Calculations on Ga_Si substitutional impurity at the WSi₂(110)∥Si(111) interface (1.95×10¹⁴ per cm²) with r2SCAN (remark: a nearly equal site gives another shift; an idealized interface; this method failed its lab check) yield a Δφ_Bn, doped minus clean interface of 0.26 eV.

With r2SCAN, we obtain for Sb in place of Si at the interface of C49-TiSi2(131) on Si(111) (0.65×10¹⁴ per cm²) (remark: an idealized interface; this method failed its lab check) a Δφ_Bn, doped minus clean interface of -0.07 eV.